Calculations on AlN (wurtzite), Ca content 8.33% and Hf content 8.33% of cation sites ((0001) film, -2% epitaxial strain, one Al40Ca4Hf4N48 SQS supercell) with GGA-PBEsol (remark: not checked against measurements) yield a lattice constant a of 3.146 Å and a lattice constant c of 5.128 Å.
With r²SCAN-D4//ωB97X-D3(BJ), we obtain for the WCl2⁺ + NH2⁻ channel in the electron-impact ion-pair dissociation of gas-phase WCl2(NH2) (remark: not checked against measurements) a thermochemical threshold energy at 0 K of 11.59 eV.
With CCSD(T)//ωB97X-D3(BJ), we obtain for the gas-phase dissociation ZrCpF → ZrF + Cp (remark: not checked against measurements; a ground state's spin is unsure) a bond dissociation energy at 0 K of 4.60 eV.
With PBEsol ΔSCF on HSE06 geometries, we obtain for a C atom (bonded to 3 Si at 1.79 to 1.80 Å; 2.0 Å from the defect's centre; 3.1 Å into the 4H-SiC from the interface at the C face (000-1) of 4H-SiC) at a Si vacancy (charge -2; spin moment 2 μB; 3.9 Å into the 4H-SiC from the interface at the C face (000-1) of 4H-SiC) in a stack of model 4 of the polar SiO2/4H-SiC interfaces (remark: atoms' shifts narrowly missed their lab check; one small model of the interface; the mean of any spin-split line) a core-level C 1s binding-energy shift (relative to the mean line inside the 4H-SiC without the defect) of -2.26 eV.
With transition-state theory on HSE06-D3(BJ)//r²SCAN+rVV10, we obtain for the reaction [C4H10O3P]* + Ru(tmm)(CO)3 → [C4H10O3P]Ru(tmm)(CO)2* + CO (Ru(tmm)(CO)3 = tricarbonyl(trimethylenemethane)ruthenium) at a full inhibitor layer of butylphosphonic acid (bound by BuPO3H2 + OH* → PC4H10O3* + H2O; 0.7 per nm²) on methylated a-SiO2 representing SiOCH, with surface densities of 2.8 nm⁻² for Si-CH3 and 1.4 nm⁻² for OH (1.45 nm² supercell, gas pressure 10 Pa) (remark: not checked against measurements; an unconfirmed saddle; one patch of a glass that a learned potential made; the slab may have a lower form; with estimated vibrations) a log10 of the rate constant of the reaction from the adsorbed state in s⁻¹ (250 °C) of -5.6.
Calculations on a H interstitial in rutile (titanium(IV) oxide) (charge 0, spin 1/2, about C1 symmetry, nucleus: Ti with 6 O at 1.97 to 2.12 Å, with the most spin) with DD-PBE0 on HSE06 geometries yield a net spin on the atom (in its Voronoi cell) of 0.616 electrons.
With PBE0-D3(BJ)//ωB97X-D3(BJ), we obtain for the gas-phase ion-pair formation e⁻ + PHMe → PMe⁺ + H⁻ + e⁻ (remark: not checked against measurements) a thermochemical threshold energy at 0 K of 11.42 eV.
Calculations on electron-impact cracking of NbH2 gas to NbH⁺ + H + 2e⁻ with CCSD(T)//ωB97X-D3(BJ) (remark: not checked against measurements) yield a thermochemical threshold energy at 0 K of 9.77 eV.